1. LuPb2 in I4/mmm: DFT-HSE06 electronic density of states near the Fermi level (within about 0.2 eV) 0.708 states/eV per atom, avg. Fermi velocity vF 8.029 10⁵ m/s
2. AgCu5 in P4/mmm, (110) facet, 7.5 Å film: DFT-HSE06 (remark: doubtful) electronic density of states near the Fermi level (within about 0.2 eV) 0.254 states/eV per atom
3. La3Ag2Zn, (110) film, about 11 Å thick ({110} on the underlying cubic axes): DFT-r2SCAN electronic density of states near the Fermi level (within about 0.2 eV) 0.978 states/eV per atom
4. Sc2CuS, (110)-oriented film, about 10 Å thick (on the ordered crystal's own axes): BEEF-vdW electronic density of states near the Fermi level (within about 0.2 eV) 0.792 states/eV per atom
5. LuAg4 in I4/m, (101) facet, 10.5 Å film: DFT-HSE06 (remark: doubtful) electronic density of states near the Fermi level (within about 0.2 eV) 0.399 states/eV per atom
6. YTi2Co2 in I4/mmm, (100) facet, 4.1 Å film: BEEF-vdW electronic density of states near the Fermi level (within about 0.2 eV) 1.057 states/eV per atom
7. IrNi in R-3m, (10-10) facet, 4.6 Å film: DFT-HSE06 electronic density of states near the Fermi level (within about 0.2 eV) 0.805 states/eV per atom
8. BaLaPd2P2 in P-3m1: TM electronic density of states near the Fermi level (within about 0.2 eV) 0.260 states/eV per atom
9. Au3Cu in I4/mmm, (100) facet, 4.0 Å film: DFT-HSE06 electronic density of states near the Fermi level (within about 0.2 eV) 0.279 states/eV per atom
10. Sc5GeS5 in C2/m, (100) facet, 11.0 Å film: DFT (LDA) electronic density of states near the Fermi level (within about 0.2 eV) 0.387 states/eV per atom
11. Y6BSe3S2 in C2/m, (010) facet, 5.9 Å film: DFT-r2SCAN electronic density of states near the Fermi level (within about 0.2 eV) 0.495 states/eV per atom
12. Pt3Ag7, (110)-oriented film, about 9 Å thick ({111} on the underlying cubic axes), with Au for the outermost Ag: DFT (LDA) electronic density of states near the Fermi level (within about 0.2 eV) 0.586 states/eV per atom